With r2SCAN, we obtain for interstitial F at the θ-CuAl<sub>2</sub> (101)[010] symmetric tilt grain boundary (boundary loaded with 1.08 solute atoms per nm²) (remark: not checked against measurements; a lower structure of the clean boundary exists) a segregation energy at the most favourable site relative to the corresponding bulk CuAl<sub>2</sub> site, negative if bound of -0.66 eV. With r2SCAN, we obtain for an O atom (bonded to 4 In; to 3 In without the defect; 3.14 Å from the defect) at interstitial H (charge -1; as H on metal; nearest metals In at 1.9 Å, In at 2.1 Å, Ga at 2.2 Å, Zn at 3.0 Å and Zn at 3.1 Å) in amorphous indium gallium zinc oxide with an atomic ratio of In:Ga:Zn = 5:1:3 (remark: not checked against measurements; a learned potential made the glass; usually not the lowest form at this charge; without the cell's charged background, about 0.2 eV higher per unit of positive charge; with the core hole its sign may differ) an initial-state ΔBE(O 1s) vs. the O mean in the defect-free film of 0.10 eV and a defect-induced initial-state shift in the O 1s binding energy of the same atom of 0.10 eV. With DD-r2SCAN, we obtain for a pair made of a substitutional boron impurity at the silicon site and a substitutional nitrogen impurity at the carbon site in 3C-silicon carbide (space group No. 216) (energetically preferred configuration in each charge state) (remark: not checked against measurements) a lowest eigenvalue of the elastic dipole tensor in charge state 0 (positive for lattice expansion) of -15.3 eV, an intermediate eigenvalue of the elastic dipole tensor in charge state 0 (positive for lattice expansion) of -15.3 eV and a largest eigenvalue of the defect force-dipole tensor at charge 0 (positive when the defect expands the lattice) of 0.0 eV. Calculations on a knocked-on germanium atom in SiGe (space group No. 216) (struck atom bonded to 4 Si, 18.8 eV transferred, single event, 144 atoms per cell, 0 K, initial momentum along [0.17 -1 0.01], 48° off the direction to a bonded atom, Si lying 4.3 Å downrange at a lateral offset of 1.6 Å) with r2SCAN molecular dynamics yield a potential energy relative to the perfect crystal at 6.12 fs of 1.09 eV, a potential energy relative to the perfect crystal at 7.76 fs of 1.66 eV, a potential energy relative to the perfect crystal at 12.87 fs of 3.47 eV, a potential energy relative to the perfect crystal at 18.37 fs of 4.65 eV, a potential energy relative to the perfect crystal at 26.3 fs of 5.64 eV and a potential energy relative to the perfect crystal at 39.11 fs of 7.39 eV. With LAK on r2SCAN geometries, we obtain for a Zn atom (bonded to 5 O at 1.97 to 2.17 Å) in a-In-Zn-O (cation ratio In:Zn = 1:3) (quenched sample no. 1, free of defects) (remark: such values missed their lab check; a learned potential made the glass) a ⁶⁷Zn quadrupolar coupling constant C_Q of 14.2 MHz. Calculations on a free-standing (110) slab of tetragonal (P42/nmc) Hf<sub>0.5</sub>Zr<sub>0.5</sub>O<sub>2</sub> with 8 cation layers (indices based on a 3.6 × 3.6 × 5.2 Å unit cell, layered Hf/Zr ordering, bare surfaces) with r2SCAN+rVV10 (remark: this method missed its lab check; it may have no barrier to the lower form; only metastable) yield an expansion (+) or contraction (−) of the 1–2 cation layer spacing relative to bulk (numbering starts at the outermost layer, both faces averaged) of 5.0 %, an expansion (+) or contraction (−) of the 2–3 cation layer spacing relative to bulk (numbering starts at the outermost layer, both faces averaged) of 1.9 %, an expansion (+) or contraction (−) of the 3–4 cation layer spacing relative to bulk (numbering starts at the outermost layer, both faces averaged) of 1.4 % and an expansion (+) or contraction (−) of the 4–5 cation layer spacing relative to bulk (numbering starts at the outermost layer, both faces averaged) of 0.6 %. With DD-PBE0, we obtain for an interstitial H2 molecule in amorphous InGaZnO4 (cooled at 270 K/ps) (mean over sites beside voids) (remark: a learned potential made the glass; not checked against measurements) a lowest barrier for an elementary H<sub>2</sub> migration step at charge 0 of 0.67 eV and a lowest one-step dissociation barrier of H<sub>2</sub> to M–H and O–H (charge 0) of 0.50 eV. With transition-state theory with Eckart tunneling on PW6B95-D3(BJ)//ωB97X-D3(BJ), we obtain for the gas-phase formation of BCl<sub>2</sub>NHNH<sub>2</sub> and HCl from BCl<sub>3</sub> and N<sub>2</sub>H<sub>4</sub> by protonolysis (remark: the same calculation in ωB97M-V missed its lab check on rates) a log10(k<sub>∞</sub>/cm³ molecule⁻¹ s⁻¹) at 100 °C of -15.1, a log10(k<sub>∞</sub>/cm³ molecule⁻¹ s⁻¹) at 200 °C of -14.8, a log10(k<sub>∞</sub>/cm³ molecule⁻¹ s⁻¹) at 300 °C of -14.6 and a log10(k<sub>∞</sub>/cm³ molecule⁻¹ s⁻¹) at 400 °C of -14.4. Calculations on HCOOH on Si(100)(2×1) with a single OH and a single H on each dimer, the OH groups aligned on one side of the row (coverage 0.85 per nm², reacted: 1 of its O on 1 Si, its C on 1 Si, inserted into a surface bond, and in the surface 1 Si-Si bond opened) with HSE06-D3//r2SCAN+rVV10 (remark: not checked against measurements; other products may be lower) yield an energy of reactive adsorption from the gas phase, negative for exothermic adsorption of -0.94 eV. Calculations on the (310) face of molybdenum (space group No. 229) (slab thickness 15.9 Å, 1×1 surface unit cell, geometry optimized, interplanar distance at the cut 1.00 Å, uppermost Mo atom) with r2SCAN (remark: r2SCAN probably overstates the clean faces' magnetism) yield a vertical shift from the bulk lattice site (positive towards the vacuum) of -0.21 Å, a lateral displacement relative to the bulk-terminated position of 0.10 Å, a Bader charge of -0.14 e and a closest Mo–Mo separation of 2.546 Å. Calculations on a surface O atom (bonded to H and 3 La; 0.3 Å below the surface's top heavy atom; one of 10 alike) of hydroxylated hexagonal La2O3(0001), with 10.0 OH per nm² with r2SCAN on r2SCAN+rVV10 geometries (remark: one of several forms of this termination; the surface is metastable, as it has a lower form; a little less sure, as it converged slowly) yield a Bader atomic charge q(O) in the core-hole final state, hole charge counted of -0.83 e. Calculations on the reaction As-As + H2O → As-OH + H-As of one molecule with one As-As bond in As<sub>2</sub>Se<sub>3</sub> glass (at one 2.48 Å bond picked as typical, with the attacked As bonded to 2 Se and 1 As, and the leaving As to 2 Se and 1 As at angles of 87° and 88° to the bond) with rev-vdW-DF2 on r2SCAN+rVV10 geometries (remark: not checked against measurements; a learned potential made the glass) yield a reactant complex energy with respect to the isolated molecule and the empty glass of -0.44 eV.